Crystal  Symmetry  Method  ΔE_mix vs. I4/mcm RbHI2 and I4/mcm KHI2 [meV atom⁻¹]
KRbH2I4  I422  RPA@r²SCAN  2.688